compound  space group  case  method  remark  result
tetragonal Pb2ZrNbO6  I4mm, no. 107  -  LAK  -  density of states within about 0.2 eV of the Fermi level 0.264 states/eV per atom
trigonal IrCo2  P-3m1, no. 164  +2.4% [0001] uniaxial strain, lateral dimensions fixed  DFT (PBE)  not the ground state  density of states within about 0.2 eV of the Fermi level 1.290 states/eV per atom; mean Fermi velocity 3.116 10⁵ m/s; spin polarisation near the Fermi level -22.34 %; largest spin moment on one atom 1.740 μB
cubic CoRuAl  F-43m, no. 216  at the lattice parameters of CoCuAl  DFT (LDA)  -  density of states within about 0.2 eV of the Fermi level 1.012 states/eV per atom; mean Fermi velocity 1.987 10⁵ m/s; spin polarisation near the Fermi level 28.01 %; largest spin moment on one atom 1.257 μB
hexagonal LaInGa  P-6m2, no. 187  (10-10) biaxial strain, ε = -1.5%  PBE+D4  -  density of states within about 0.2 eV of the Fermi level 0.576 states/eV per atom; mean Fermi velocity 4.874 10⁵ m/s
rhombohedral Ti2TaNbN4  R3m, no. 160  (0001) biaxial strain, ε = -0.8%  DFT (PBEsol)  -  density of states within about 0.2 eV of the Fermi level 0.422 states/eV per atom; energy relative to the unstrained cell 1.788 meV/atom; mean in-plane stress, positive in tension -3.691 GPa
rhombohedral Ta2MoVC4  R-3m, no. 166  -  revPBE  -  density of states within about 0.2 eV of the Fermi level 0.367 states/eV per atom
monoclinic Ta2NbGe3Si3  C2, no. 5  ε_[100] = +1.5%, uniaxial  DFT (PBE)  -  density of states within about 0.2 eV of the Fermi level 0.362 states/eV per atom
hexagonal SiC (carborundum)  P6_3/mmc, no. 194  ε_[11-20] = +2%, uniaxial  PW91  -  density of states within about 0.2 eV of the Fermi level 0.109 states/eV per atom